Calculated properties

r2SCAN on HSE06 geometries gives the O_i-H_i associate in Si (charge 0, spin 1/2, about Cs symmetry, nucleus: Si with 4 Si at 2.35 to 2.36 Å, 3.51 Å from the atom with the most spin, mean of 2 alike) (remark: this charge is never the stable one; probably depends on the cell's size; the isotropic part lacks core polarization) an isotropic ²⁹Si hyperfine coupling a of -23.5 MHz and an axial ²⁹Si hyperfine coupling b (A∥ = a + 2b) of 1.15 MHz.
DFT-HSE06 predicts that the H_i-Cl_C associate in 4H-SiC [P6_3mc, No. 186] (4H polytype, charge +1, spin 1/2, on the quasi-cubic site of C, about C1 symmetry, nucleus: Si with 4 C at 1.87 to 1.90 Å, 3.31 Å from the atom with the most spin) (remark: the isotropic part lacks core polarization) has an isotropic ²⁹Si hyperfine coupling a of -61.3 MHz and an axial ²⁹Si hyperfine coupling b (A∥ = a + 2b) of -2.60 MHz.